DFT results

L11 NiCu, under 1.5 GPa
functional: PBE
remark: doubtful
near-Fermi-level density of states (DOS, window half-width ≈ 0.2 eV): 0.871 states/eV per atom
spin polarization ratio near the Fermi energy: -21.95 %

MgScGaO₄ (R3m), +1.6% equibiaxial strain in (0001), other strain components zero
functional: PET-OMAD-S (machine-learned potential)
E_strain: 6.699 meV atom⁻¹
average in-plane stress (tensile positive): 5.740 GPa

ZrSiO4 (F-43m)
functional: PBE
remark: doubtful: it includes the strain energy of another functional's geometry
E_f: -3.0 eV/atom
measured: ZrSiO4 (zircon, I41/amd): formation enthalpy = -2033.4 kJ/mol (298 K)

TiSiC₂ (P6₃mc), under biaxial strain of -1% in the (0001) plane
functional: PBE
volume per atom: 12 Å³ per atom